We ran HISS on the (010) surface of SrCuInS3 (P21/m) (7.8 Å film) and found that its EA is 2.92 eV.

We ran r2SCAN meta-GGA on the (001) surface plane of orthorhombic RbAu2AsS4 (I222) (8.6 Å thick) and found that its EA is 3.82 eV.

We ran HISS on a neutral Ta vacancy in a sheet of TaOI2 (32-atom cell) (remark: doubtful) and found that its EA is 4.95 eV.

We ran DFT-LDA on the (11-20) surface plane of rhombohedral InGa3AsSb3 (R3m) (6.5 Å thick) and found that its EA is 4.63 eV.

When the (110) surface of Ag2ClBr (I-42d) (8.5 Å film) is calculated with HSE06 hybrid DFT, the EA is 4.56 eV.

We ran HSE06 hybrid DFT on a 2D form of HfZrS2Te2 and found that its EA is 4.97 eV.

When the (11-20) surface plane of wurtzite cadmium oxide (P63mc) (9.1 Å thick) is calculated with DFT-LDA, the EA is 5.72 eV.

We ran DFT (PBEsol) on the (100) surface plane of orthorhombic In3Ga2P5 (Imm2) (8.0 Å thick) and found that its EA is 4.13 eV.

We ran r2SCAN+D3(BJ) on a 2D form of rhombohedral Te2As2S (R-3m) (3L) and found that its EA is 3.99 eV.

We ran r2SCAN meta-GGA on the (110) surface plane of tetragonal rubidium aluminate (I-42d) (7.9 Å thick) and found that its EA is 1.39 eV.

When the (001) surface plane of tetragonal CsF2 (I4/mmm) (14.2 Å thick) is calculated with DFT (PBEsol), the EA is 6.47 eV.

When the (100) surface plane of orthorhombic RbO4Br (Pnma) (14.1 Å thick) is calculated with HSE06 hybrid DFT, the EA is 2.43 eV.

When a 2D form of monoclinic Hf2ZrS4Se2 (C2) (1L) is calculated with r2SCAN+D3(BJ), the EA is 5.09 eV.

When a (110) film of MgZnTe2 (about 11 Å thick) is calculated with r2SCAN meta-GGA, the EA is 3.17 eV.

When the (010) surface of CuMoO4-III (P-1) (9.7 Å film) is calculated with HSE06 hybrid DFT (remark: not the ground state), the EA is 5.26 eV.

We ran PBEsol+D3(BJ) on the (001) surface of SrMgSn (Pnma) (8.7 Å film) and found that its EA is 1.45 eV.